Simulation summary

| crystal | symmetry | system | functional | static ω_min in the supercell (SCPH, r2SCAN-corrected ML potential, T = 300 K) [cm⁻¹] | static frequency of the softest cell-doubling mode at 300 K (SCPH, r2SCAN-corrected potential) [cm⁻¹] | lowest static optical phonon frequency at Γ (SCPH, r²SCAN-corrected potential, 300 K) [cm⁻¹] | anharmonicity measure σ including zero-point motion at 300 K from SCPH with an r2SCAN-corrected potential | SCPH atomic volume at 300 K using an r2SCAN-corrected potential [Å³/atom] | SCPH lattice vibrational free energy at 300 K (r2SCAN-corrected machine-learned force field) [meV/atom] |
|---|---|---|---|---|---|---|---|---|---|
| orthorhombic BeScB2 | Cmcm, No. 63 | temperature: 300 | self-consistent phonons (a learned potential corrected by r²SCAN, on DFT's structure as the potential relaxed it when warm) | 150 | 150 | 251 | 0.19 | 9.61 | 78.8 |